Computed values

| Compound | Symmetry | Method | Result | measured |
|---|---|---|---|---|
| cubic GeTe | Fm-3m, #225 | rev-vdW-DF2 | mass per unit volume 6.16 g/cc; energy above the lowest-energy combination of other phases 15 meV per atom | density 6.14 g/cm³ (halite) |
| LiS2Zr | R-3m, #166 | r2SCAN+rVV10 | mass per unit volume 3.86 g/cc; energy above the lowest-energy combination of other phases 19 meV per atom; E_coh 5.21 eV/atom; DOS(EF) 0.34 per eV per atom | - |
| GeSc4Te3 | Cmmm, #65 | DFT (r2SCAN) | mass per unit volume 5.38 g/cc; energy above the lowest-energy combination of other phases 16 meV per atom; DOS(EF) 0.48 per eV per atom | - |
| Cd2La | P6/mmm, #191 | DFT-PBEsol | mass per unit volume 7.95 g/cc; energy above the lowest-energy combination of other phases -44 meV per atom; DOS(EF) 0.72 per eV per atom | - |
| CrSi | P2_13, #198 | DFT (r2SCAN) | mass per unit volume 5.39 g/cc; energy above the lowest-energy combination of other phases 69 meV per atom; E_coh 4.24 eV/atom; DOS(EF) 0.39 per eV per atom | density 5.42 g/cm³ (cubic) |
| MnSn2 | I4/mcm, #140 | DFT (r2SCAN) | mass per unit volume 7.65 g/cc; energy above the lowest-energy combination of other phases 48 meV per atom; E_coh 3.21 eV/atom; DOS(EF) 0.36 per eV per atom | - |
| Th3Cd2C | Cmmm | DFT (r2SCAN) | mass per unit volume 10.11 g/cc; energy above the lowest-energy combination of other phases 15 meV per atom; E_coh 4.88 eV/atom; DOS(EF) 0.62 per eV per atom | - |
| Zr6Ru7Al16 | Fm-3m | DFT (r2SCAN) | mass per unit volume 6.03 g/cc; energy above the lowest-energy combination of other phases 23 meV per atom; E_coh 5.38 eV/atom; DOS(EF) 0.53 per eV per atom | - |